Computed values

Within r2SCAN, TlPaO3 (Pm-3m) is found to have a surface energy weighted by Wulff facet area fractions of 0.85 J/m2, a percentage area of the main crystallographic form in the equilibrium habit of 56 %, a flatness of the equilibrium crystal shape of 1, an elongation of the Wulff polyhedron of 1, an equilibrium morphology sphericity of 0.92 and an E$_{form}$ (5 nm NP) of -2.831 eV/atom.

PaV2Si2C (P4/mmm) was studied in r2SCAN, where its surface energy weighted by Wulff facet area fractions equals 2.31 J/m2, its percentage area of the main crystallographic form in the equilibrium habit equals 29 %, its flatness of the equilibrium crystal shape equals 1.21, its elongation of the Wulff polyhedron equals 1, its equilibrium morphology sphericity equals 0.96 and its E$_{form}$ (5 nm NP) equals -0.424 eV/atom.

Within r2SCAN, triclinic B2 K1 O5 Tl1 Zn1 (P-1, no. 2) is found to have a surface energy weighted by Wulff facet area fractions of 0.23 J/m2, a percentage area of the main crystallographic form in the equilibrium habit of 60 %, a flatness of the equilibrium crystal shape of 2.37, an elongation of the Wulff polyhedron of 2, an equilibrium morphology sphericity of 0.66 and an E$_{form}$ (5 nm NP) of -2.037 eV/atom.

Within r2SCAN+rVV10, cubic ordered Hg$_{0.25}$Zn$_{0.75}$Te (P-43m, no. 215) is found to have a surface energy weighted by Wulff facet area fractions of 0.39 J/m2, a flatness of the equilibrium crystal shape of 1, an elongation of the Wulff polyhedron of 1, an equilibrium morphology sphericity of 0.93 and an E$_{form}$ (5 nm NP) of -0.338 eV/atom.

Within r2SCAN+rVV10, tetragonal Ca1 Cu1 Li1 S4 Sn1 (I-4, no. 82) (face: (0 0 1)) is found to have a surface energy weighted by Wulff facet area fractions of 0.54 J/m2, a flatness of the equilibrium crystal shape of 1.29, an elongation of the Wulff polyhedron of 1, an equilibrium morphology sphericity of 0.90, an E$_{form}$ (5 nm NP) of -1.010 eV/atom and a proportion of the equilibrium crystal habit covered by {001} faces of 15 %.

Within r2SCAN+D4, monoclinic Sb1 Te2 (C2/m, no. 12) is found to have a surface energy weighted by Wulff facet area fractions of 0.22 J/m2, a percentage area of the main crystallographic form in the equilibrium habit of 38 %, a flatness of the equilibrium crystal shape of 1.72, an elongation of the Wulff polyhedron of 1.15, an equilibrium morphology sphericity of 0.86 and an E$_{form}$ (5 nm NP) of 0.003 eV/atom.

tetragonal K1 Mg2 N1 P2 Th1 (P4/nmm, no. 129) was studied in r2SCAN+rVV10, where its surface energy weighted by Wulff facet area fractions equals 0.49 J/m2, its percentage area of the main crystallographic form in the equilibrium habit equals 58 %, its flatness of the equilibrium crystal shape equals 4.37, its elongation of the Wulff polyhedron equals 1, its equilibrium morphology sphericity equals 0.66 and its E$_{form}$ (5 nm NP) equals -1.071 eV/atom.

Within r2SCAN, orthorhombic K3 O4 P1 (Pnma, no. 62) is found to have a surface energy weighted by Wulff facet area fractions of 0.36 J/m2, a percentage area of the main crystallographic form in the equilibrium habit of 53 %, a flatness of the equilibrium crystal shape of 1, an elongation of the Wulff polyhedron of 1.18, an equilibrium morphology sphericity of 0.86 and an E$_{form}$ (5 nm NP) of -2.340 eV/atom.

hexagonal Ge1 Zn15 (P-6m2, no. 187) (face: (0 0 1)) was studied in r2SCAN+rVV10, where its surface energy weighted by Wulff facet area fractions equals 0.77 J/m2, its flatness of the equilibrium crystal shape equals 1.59, its elongation of the Wulff polyhedron equals 1, its equilibrium morphology sphericity equals 0.89, its E$_{form}$ (5 nm NP) equals 0.148 eV/atom and its proportion of the equilibrium crystal habit covered by {0001} faces equals 33 %.

Na2Si4O9 (C2/m) was studied in r2SCAN, where its surface energy weighted by Wulff facet area fractions equals 0.33 J/m2, its percentage area of the main crystallographic form in the equilibrium habit equals 58 %, its flatness of the equilibrium crystal shape equals 1.94, its elongation of the Wulff polyhedron equals 3.03, its equilibrium morphology sphericity equals 0.64 and its E$_{form}$ (5 nm NP) equals -2.757 eV/atom.

orthorhombic Cs1 Hf4 Si6 Te2 (Cmmm, no. 65) was studied in r2SCAN+rVV10, where its surface energy weighted by Wulff facet area fractions equals 0.62 J/m2, its percentage area of the main crystallographic form in the equilibrium habit equals 66 %, its flatness of the equilibrium crystal shape equals 3.87, its elongation of the Wulff polyhedron equals 1.12, its equilibrium morphology sphericity equals 0.68 and its E$_{form}$ (5 nm NP) equals -0.602 eV/atom.

Within r2SCAN+rVV10, tetragonal Li2 Se4 Si1 Zn1 (I-42m, no. 121) (face: (0 0 1)) (remark: with most of the surface rearranged) is found to have a surface energy weighted by Wulff facet area fractions of 0.58 J/m2, a percentage area of the main crystallographic form in the equilibrium habit of 38 %, a flatness of the equilibrium crystal shape of 1, an elongation of the Wulff polyhedron of 1.03, an equilibrium morphology sphericity of 0.97 and an E$_{form}$ (5 nm NP) of -0.852 eV/atom.

tetragonal B1 Fe4 Sb2 (I4/mcm, no. 140) was studied in r2SCAN, where its surface energy weighted by Wulff facet area fractions equals 0.46 J/m2, its percentage area of the main crystallographic form in the equilibrium habit equals 83 %, its flatness of the equilibrium crystal shape equals 1, its elongation of the Wulff polyhedron equals 2.69, its equilibrium morphology sphericity equals 0.74 and its E$_{form}$ (5 nm NP) equals 0.095 eV/atom.

Within r2SCAN, tetragonal Bi2 Na1 Nb4 Ta10 W7 (P4/mmm, no. 123) is found to have a surface energy weighted by Wulff facet area fractions of 0.75 J/m2, a percentage area of the main crystallographic form in the equilibrium habit of 78 %, a flatness of the equilibrium crystal shape of 6.48, an elongation of the Wulff polyhedron of 1, an equilibrium morphology sphericity of 0.54 and an E$_{form}$ (5 nm NP) of 0.123 eV/atom.

tetragonal B1 Li1 Mg1 N2 (I-4m2, no. 119) was studied in r2SCAN, where its surface energy weighted by Wulff facet area fractions equals 0.97 J/m2, its percentage area of the main crystallographic form in the equilibrium habit equals 48 %, its flatness of the equilibrium crystal shape equals 1, its elongation of the Wulff polyhedron equals 1.87, its equilibrium morphology sphericity equals 0.87 and its E$_{form}$ (5 nm NP) equals -0.984 eV/atom.

orthorhombic La4 O20 Pb4 Th5 (Cmcm, no. 63) (face: (4 4 1)) was studied in r2SCAN, where its surface energy weighted by Wulff facet area fractions equals 0.43 J/m2, its percentage area of the main crystallographic form in the equilibrium habit equals 58 %, its flatness of the equilibrium crystal shape equals 1.06, its elongation of the Wulff polyhedron equals 1.87, its equilibrium morphology sphericity equals 0.82 and its E$_{form}$ (5 nm NP) equals -3.168 eV/atom.

Within r2SCAN, tetragonal Al1 Li1 O12 Sn1 Ta2 W1 (P-42$_1$m, no. 113) is found to have a surface energy weighted by Wulff facet area fractions of 0.62 J/m2, a percentage area of the main crystallographic form in the equilibrium habit of 62 %, a flatness of the equilibrium crystal shape of 2.93, an elongation of the Wulff polyhedron of 1, an equilibrium morphology sphericity of 0.72 and an E$_{form}$ (5 nm NP) of -2.622 eV/atom.

LiTa6Nb12C15S6 (P31m) was studied in r2SCAN, where its surface energy weighted by Wulff facet area fractions equals 0.63 J/m2, its percentage area of the main crystallographic form in the equilibrium habit equals 78 %, its flatness of the equilibrium crystal shape equals 6.94, its elongation of the Wulff polyhedron equals 1, its equilibrium morphology sphericity equals 0.53 and its E$_{form}$ (5 nm NP) equals -0.729 eV/atom.

Within r2SCAN+rVV10, orthorhombic La3 N1 Te1 (Cmcm, no. 63) (remark: with most of the surface rearranged) is found to have a surface energy weighted by Wulff facet area fractions of 0.82 J/m2, a percentage area of the main crystallographic form in the equilibrium habit of 31 %, a flatness of the equilibrium crystal shape of 1.03, an elongation of the Wulff polyhedron of 1.11, an equilibrium morphology sphericity of 0.95 and an E$_{form}$ (5 nm NP) of -1.196 eV/atom.

Within r2SCAN, AgVTeO6 (P-31c) is found to have a surface energy weighted by Wulff facet area fractions of 0.51 J/m2, a percentage area of the main crystallographic form in the equilibrium habit of 48 %, a flatness of the equilibrium crystal shape of 1.85, an elongation of the Wulff polyhedron of 1, an equilibrium morphology sphericity of 0.88 and an E$_{form}$ (5 nm NP) of -1.354 eV/atom.

orthorhombic Br1 Ge7 Sc6 (Cmcm, no. 63) was studied in r2SCAN+rVV10, where its surface energy weighted by Wulff facet area fractions equals 0.48 J/m2, its percentage area of the main crystallographic form in the equilibrium habit equals 73 %, its flatness of the equilibrium crystal shape equals 5.1, its elongation of the Wulff polyhedron equals 1.14, its equilibrium morphology sphericity equals 0.59 and its E$_{form}$ (5 nm NP) equals -0.781 eV/atom.

Within r2SCAN+rVV10, hexagonal Bi4 Cs1 In1 Zr3 (P6/mmm, no. 191) is found to have a surface energy weighted by Wulff facet area fractions of 0.44 J/m2, a percentage area of the main crystallographic form in the equilibrium habit of 54 %, a flatness of the equilibrium crystal shape of 2.71, an elongation of the Wulff polyhedron of 1, an equilibrium morphology sphericity of 0.79 and an E$_{form}$ (5 nm NP) of -0.170 eV/atom.

Within r2SCAN, VO2 (C2/m) is found to have a surface energy weighted by Wulff facet area fractions of 0.59 J/m2, a percentage area of the main crystallographic form in the equilibrium habit of 32 %, a flatness of the equilibrium crystal shape of 2.03, an elongation of the Wulff polyhedron of 1.09, an equilibrium morphology sphericity of 0.81 and an E$_{form}$ (5 nm NP) of -2.532 eV/atom.

Within r2SCAN, tetragonal C4 Li1 V4 (I4/mmm, no. 139) is found to have a surface energy weighted by Wulff facet area fractions of 1.23 J/m2, a percentage area of the main crystallographic form in the equilibrium habit of 46 %, a flatness of the equilibrium crystal shape of 1.57, an elongation of the Wulff polyhedron of 1, an equilibrium morphology sphericity of 0.81 and an E$_{form}$ (5 nm NP) of -0.376 eV/atom.

HgSn9Se18 (R-3m) was studied in r2SCAN+rVV10, where its surface energy weighted by Wulff facet area fractions equals 0.22 J/m2, its percentage area of the main crystallographic form in the equilibrium habit equals 50 %, its flatness of the equilibrium crystal shape equals 3.41, its elongation of the Wulff polyhedron equals 1 and its E$_{form}$ (5 nm NP) equals -0.331 eV/atom.

K2MgIr8Al5Ge2 (I4/mmm) was studied in r2SCAN+rVV10, where its surface energy weighted by Wulff facet area fractions equals 0.44 J/m2, its percentage area of the main crystallographic form in the equilibrium habit equals 84 %, its flatness of the equilibrium crystal shape equals 10.16, its elongation of the Wulff polyhedron equals 1 and its equilibrium morphology sphericity equals 0.44.

Within r2SCAN, Sc3Sb5O12 (I-43m) is found to have a surface energy weighted by Wulff facet area fractions of 0.77 J/m2, a flatness of the equilibrium crystal shape of 1, an elongation of the Wulff polyhedron of 1, an equilibrium morphology sphericity of 0.96 and an E$_{form}$ (5 nm NP) of -2.230 eV/atom.

cubic Se2 Sn1 (Fd-3m, no. 227) was studied in r2SCAN+rVV10 (remark: with most of the surface rearranged), where its surface energy weighted by Wulff facet area fractions equals 0.42 J/m2, its flatness of the equilibrium crystal shape equals 1, its elongation of the Wulff polyhedron equals 1, its equilibrium morphology sphericity equals 0.97 and its E$_{form}$ (5 nm NP) equals -0.350 eV/atom.

trigonal B3 Hf2 Sn1 (P-3m1, no. 164) was studied in r2SCAN, where its surface energy weighted by Wulff facet area fractions equals 0.96 J/m2, its percentage area of the main crystallographic form in the equilibrium habit equals 73 %, its flatness of the equilibrium crystal shape equals 4.95, its elongation of the Wulff polyhedron equals 1, its equilibrium morphology sphericity equals 0.62 and its E$_{form}$ (5 nm NP) equals -0.657 eV/atom.

La5Cu3Ga2Si3BrF (R3m) was studied in r2SCAN+rVV10, where its surface energy weighted by Wulff facet area fractions equals 0.70 J/m2, its percentage area of the main crystallographic form in the equilibrium habit equals 62 %, its flatness of the equilibrium crystal shape equals 3.31, its elongation of the Wulff polyhedron equals 1, its equilibrium morphology sphericity equals 0.73 and its E$_{form}$ (5 nm NP) equals -1.015 eV/atom.

orthorhombic Cu1 Li1 O2 (Cmcm, no. 63) was studied in r2SCAN+U, where its surface energy weighted by Wulff facet area fractions equals 0.58 J/m2, its percentage area of the main crystallographic form in the equilibrium habit equals 57 %, its flatness of the equilibrium crystal shape equals 1.97, its elongation of the Wulff polyhedron equals 2.1, its equilibrium morphology sphericity equals 0.70 and its E$_{form}$ (5 nm NP) equals -1.180 eV/atom.

orthorhombic I3 In1 Zn1 (Pmma, no. 51) was studied in r2SCAN+rVV10, where its surface energy weighted by Wulff facet area fractions equals 0.16 J/m2, its percentage area of the main crystallographic form in the equilibrium habit equals 44 %, its flatness of the equilibrium crystal shape equals 1.07, its elongation of the Wulff polyhedron equals 1.93, its equilibrium morphology sphericity equals 0.87 and its E$_{form}$ (5 nm NP) equals -0.526 eV/atom.